Calculated properties

crystal & space group & method & RI (long-wavelength limit) & electronic part of the relative permittivity (ε$_{el}$) & n(589 nm) & long-wavelength Δn & Δn(589 nm) & Abbe number \\
\hline
C$_{25}$H$_{28}$N$_2$O$_{12}$S$_2$ & P1, #1 & r2SCAN+rVV10 shifted to the HSE06 gap & 1.75 & 3.08 & 1.83 & 0.430 & 0.552 & 12 \\